Computed values

α-cristobalite SiO2(101) slab bearing 4.9 single silanols (≡Si-OH) per square nanometer of surface, band of the rock of CH3 bonded to two Al (mixed with the Si-O stretch of OH bonded to Al and Si; the higher in wavenumber of 2 such; one mode per cell) at the reacting site after the step O-SiMe3* + Al2Me6 → O-Al2Me5* + SiMe4 (earlier: SiMe3(NMe2) binds at O-H and loses NMe2 as HNMe2), A_cell = 1.6 nm²
functional: PBEsol
remark: such values missed their lab check in r2SCAN+rVV10; the product may have lower forms
harmonic wavenumber: 825 cm-1

rutile TiO2 (space group P42/mnm), F on O's site next to F on O's site, charge 0, spin 1, about C2 symmetry, nucleus: Ti with 6 O at 2.00 to 2.03 Å, with the most spin, mean of 2 alike
functional: HSE06
remark: hardly checked against measurements for such a metal; much of the isotropic part may be the PAW potential's error; the orbital term is left out, and may be large
principal ⁴⁷Ti hyperfine value (smallest in size): 5.28 MHz
principal ⁴⁷Ti hyperfine value (middle in size): 10.8 MHz
principal ⁴⁷Ti hyperfine value (largest in size): 27.9 MHz
core-polarization part of the isotropic ⁴⁷Ti hyperfine coupling: 23.9 MHz

reaction cyclo[CCHCHCHCH]* → CHCHCHCHC* on Si/Ti-terminated C54-TiSi2(131) (axes a < b < c)
functional: rev-vdW-DF2
C-C distance in the transition state (breaking bond): 2.10 Å
magnitude of the transition state's imaginary frequency (rigid slab): 282 cm-1
net Bader charge on the adsorbate in the transition state: -1.96 e
zero-point correction to the forward barrier: -0.14 eV

reaction Ir(MeCp)(chd)* → Ir(chd)* + (MeCp)* on Ir(111) precovered with 5.6 NH per nm², 1.61 nm² cell, chd: 1,3-cyclohexadiene
functional: rev-vdW-DF2
remark: this method missed its lab check on clean surfaces' barriers; the layer has a lower arrangement that the search missed; the search may have missed a lower arrangement of the layer; DFT didn't follow the whole path
activation barrier from the adsorbed reactant: 1.93 eV
energy of the transition state relative to the gas-phase reactant: 0.94 eV

4H-SiC, Cu substitutional on Si (CuSi), 4H structure, h site of the Si sublattice, defect charge -2, 1 unpaired e⁻, 1 × 10^20 defects per cm³, scattering by free carriers omitted, mean over directions
functional: r2SCAN + T-matrix and Boltzmann transport
remark: this method missed its lab check on dopants that give free carriers; the defect's scattering is probably a little low; leaves out scattering by the defect's spin or reorientation; rough, as its electronic state depends on the k-points; sensitive to a small gap between the defect's levels
lattice thermal conductivity at 300 K (with only the defect's force-constant change): 183 W/(m K)

otherwise clean InAs(110) surface, reaction Al(CH3)2* → AlCH3* + CH3* (decomposition of an adsorbed fragment; the group's CH3 moves to a surface In atom that is bonded to its site, and its Al atom bonds to a surface As atom that is two bonds from its site) at two bonded surface atoms (In-CH3 and As-Al(CH3)2), lateral cell area of 1.57 nm²
functional: r2SCAN+rVV10
remark: the surface rearranged as it relaxed
length of the new C-In bond in the product: 2.17 Å
length of the new Al-As bond in the product: 2.51 Å

amorphous oxide with a metal composition of In:Ga:Zn = 2:1:2, O atom (bonded to 2 In, 1 Ga and 1 Zn at 1.97 to 2.40 Å), defect-free, melt-quenched sample 5
functional: LAK on r2SCAN geometries
remark: such values missed their lab check; a learned potential made the glass
quadrupole coupling C_Q of ¹⁷O: 2.29 MHz

reaction of 5 MoF6(g) with 13 SiH3CH3(g) to give Mo5Si3(s), 10 SiF3CH3(g), 18 H2(g) and 3 CH4(g)
functional: rev-vdW-DF2
remark: this method missed its lab check, putting depositions too far uphill
electronic reaction energy: -38.28 eV
reaction free energy with each gas at 1 bar (200 °C): -45.00 eV
reaction free energy with each gas at 1 bar (300 °C): -46.32 eV
reaction free energy with each gas at 1 bar (400 °C): -47.67 eV

rhombohedral LaAlO3 (space group R-3c), Hf on Al's site next to a vacancy of O, in its lowest form at each charge
functional: HSE06
remark: rough, as the host's stress is far from linear; not checked against measurements
pressure coefficient of the transition level's height above the valence band (+1/0): 1 meV/GPa
pressure coefficient of the transition level's depth below the conduction band (+1/0): -10 meV/GPa

SnClI···SiH2ClI product complex formed by gas-phase ligand exchange between SnCl2 and SiH2I2, singlet state
functional: r2SCAN-D4//ωB97X-D3(BJ)
remark: not checked against measurements
enthalpy at 298 K relative to the separated reactants: -49.2 kJ/mol

theta-Al2O3 (space group C2/m), Hf substitutional on Al complexed with a vacancy on the O sublattice (HfAl–VO), charge 0, spin 1/2, on the Al site with 6 O at a mean 1.93 Å and the O site with 3 Al at a mean 1.79 Å, about Cs symmetry, nucleus: O with 2 Al at 1.75 to 1.89 Å and 1 Hf at 2.07 Å, 2.07 Å from the atom with the most spin, mean of 2 alike
functional: PBEsol on HSE06 geometries
remark: the sign means little, as η is near 1
quadrupole coupling eQVzz/h of ¹⁷O: -2.19 MHz

NH3* → NH2* + H* on EtCp-precovered Mo(110) (2.3 EtCp/nm²), lateral cell area: 1.75 nm²
functional: rev-vdW-DF2
remark: not checked against measurements
reaction energy (each species adsorbed separately): -1.13 eV